Computed values

## V atom inserted into amorphous Ru₇₂B₂₈, optimized from starting points in the largest free-volume pockets, avg. over sites
r²SCAN results
remark: a learned potential made the glass
atoms-in-molecules (AIM) charge on V at the saddle of the easiest diffusion jump: 1.17 e
Bader volume of V at the transition state of the easiest hop: 9.0 Å³
magnetic moment on V at the transition state for the lowest-energy-barrier hop: 0 Bohr magnetons
d_NN(V) at the saddle point of the lowest-barrier hop: 2.24 angstrom

## TiAl₃ [I4/mmm, No. 139], vanadium diffusion by exchange with a vacancy, begun from V on an Al site and an Al vacancy, lowest pair configuration with V relocated to an Ti site
r²SCAN results
vanadium Bader net charge in the minimum-energy state: 0.27 e
magnetic moment of the vanadium atom in the minimum-energy configuration: 1.52 Bohr magnetons
relaxation volume in the lowest-energy state: -2.9 Å³
nearest vanadium-aluminum separation in the lowest-energy state: 2.63 angstrom
nearest vanadium-titanium separation in the lowest-energy state: 2.71 angstrom

## MoN [Pnma, No. 62], migration of the vanadium interstitial, b < c < a
r²SCAN results
vanadium Bader net charge in the minimum-energy state: 1.14 e
magnetic moment of the vanadium atom in the minimum-energy configuration: 0 Bohr magnetons
relaxation volume in the lowest-energy state: 15.2 Å³
nearest vanadium-nitrogen separation in the lowest-energy state: 1.87 angstrom
nearest vanadium-molybdenum separation in the lowest-energy state: 2.35 angstrom